PbSnSTe (space group R3m), neutral Sn vacancy, 28-atom cell, from the pure elements; PET-OMAD-S (machine-learned potential); formation energy: 0.96 eV
WO₂ (tungsten dioxide) (space group P6₃/mmc, no. 194), neutral copper in an interstitial position (Cuᵢ), 24-atom supercell, O-rich conditions; rev-vdW-DF2; formation energy: 2.98 eV
ordered Ge₁.₅Si₁.₅N₄ (space group Pm, no. 6), neutral germanium vacancy (V(Ge)) (site 3 of 3), 28-atom simulation cell, with respect to the elemental phases; DFT-PBE (remark: doubtful: it includes the strain energy of another functional's geometry); formation energy: 8.54 eV
A15 Ta₃Sn, neutral tantalum vacancy (V(Ta)), 32-atom supercell, Sn-rich conditions; MACE-MPA-0 (machine-learned potential); formation energy: 1.83 eV
WCrO₄ (space group P-42₁m, no. 113), neutral lithium in an interstitial position (Liᵢ), 24-atom simulation cell, with respect to the elemental phases; DFT-PBEsol; formation energy: -0.95 eV
ordered MoS₀.₅Se₁.₅ (space group P-6m2, no. 187), neutral selenium vacancy (V(Se)) (site 1 of 3), 36-atom simulation cell, with respect to the elemental phases; PBE+D3(BJ); formation energy: 2.93 eV
SnSi₂Ge₃ (space group I-4m2, no. 119), neutral silicon vacancy (V(Si)), 30-atom simulation cell, with respect to the elemental phases; DFT-PBE (remark: doubtful: it includes the strain energy of another functional's geometry); formation energy: 1.75 eV
ordered Ge₀.₅Si₀.₅O₂ (space group Cmmm, no. 65), neutral oxygen vacancy (V(O)) (next to 2 Ge and 1 Si), -1.5% equibiaxial strain parallel to (001) ({001} of the underlying tetragonal lattice), 24-atom simulation cell, pure elements as reservoirs; PBEsol+D3(BJ) (remark: doubtful: it includes the strain energy of another functional's geometry); formation energy: 4.89 eV
CaBe₂Ge₂ (space group P4/nmm, no. 129), neutral beryllium-on-germanium antisite (Be(Ge)) (4-fold site), 30-atom simulation cell, with respect to the elemental phases; revTPSS (remark: doubtful: it includes the strain energy of another functional's geometry); formation energy: 0.93 eV
CuPt-ordered GaP₀.₅As₀.₅, neutral gallium-on-arsenic antisite (Ga(As)), 28-atom simulation cell, with respect to the elemental phases; DFT-PBEsol; formation energy: 2.15 eV
ordered ZnS₀.₆Se₀.₄ (space group Cm, no. 8), neutral zinc vacancy (V(Zn)) (site 5 of 5), 30-atom simulation cell, with respect to the elemental phases; SevenNet-l3i5 (machine-learned potential); formation energy: 3.73 eV
AlInGaPSb₂ (space group P2₁, no. 4), neutral phosphorus vacancy (V(P)), 24-atom simulation cell, with respect to the elemental phases; DFT-PBEsol; formation energy: 2.55 eV
HfZrN2 (space group P-6m2), neutral Zr-on-Hf antisite, 36-atom cell, from the pure elements; DFT-PBEsol (remark: doubtful); formation energy: 0.06 eV
Hf₅CN₄ (space group I4/m, no. 87), neutral nitrogen self-interstitial (Nᵢ), 30-atom simulation cell, with respect to the elemental phases; DFT-PBE; formation energy: 2.79 eV
GeSi₂ (space group C2/m, no. 12), neutral germanium vacancy (V(Ge)), 36-atom supercell, Si-rich conditions; DFT-r2SCAN (remark: doubtful: it includes the strain energy of another functional's geometry); formation energy: 3.81 eV
In3Ga3As5Sb (space group P3m1), neutral Ga vacancy (site 2 of 3), 36-atom cell, from the pure elements; PBEsol+D3(BJ) (remark: doubtful: it includes the strain energy of another functional's geometry); formation energy: 1.43 eV
CsCl-type LiHg (space group Pm-3m, no. 221), neutral mercury vacancy (V(Hg)), 32-atom supercell, Hg-rich conditions; DFT-r2SCAN (remark: doubtful: it includes the strain energy of another functional's geometry); formation energy: 0.85 eV
WN (tungsten mononitride) (space group P6₃/mmc, no. 194), neutral tungsten vacancy (V(W)) (site 1 of 2), 32-atom supercell, W-rich conditions; DFT-PBEsol; formation energy: -0.21 eV
Ti₂AlN (space group P6₃/mmc, no. 194), neutral oxygen in an interstitial position (Oᵢ), 32-atom simulation cell, with respect to the elemental phases; DFT (LDA) (remark: doubtful: it includes the strain energy of another functional's geometry); formation energy: -3.98 eV
HfNbZr₂O₈ (space group Fmm2, no. 42), neutral hydrogen in an interstitial position (Hᵢ), 24-atom simulation cell, with respect to the elemental phases; DFT-PBEsol; formation energy: 0.42 eV
MgCd₂Zn₃O₆ (space group Cm, no. 8), neutral cadmium vacancy (V(Cd)) (site 1 of 2), 36-atom simulation cell, with respect to the elemental phases; DFT-r2SCAN; formation energy: 5.31 eV
W₃Ge₂Si₄ (space group I4/mmm, no. 139), neutral germanium vacancy (V(Ge)), 36-atom simulation cell, with respect to the elemental phases; DFT-PBEsol (remark: doubtful: it includes the strain energy of another functional's geometry); formation energy: 2.18 eV
2H delafossite silver aluminate, neutral silver vacancy (V(Ag)), 32-atom simulation cell, with respect to the elemental phases; PET-OMat-S (machine-learned potential); formation energy: 0.80 eV
ordered Hf₀.₅Zr₀.₅STe (space group P3m1, no. 156), neutral hafnium vacancy (V(Hf)), 24-atom simulation cell, with respect to the elemental phases; MACE-MPA-0 (machine-learned potential) (remark: doubtful: it includes the strain energy of another functional's geometry); formation energy: 4.32 eV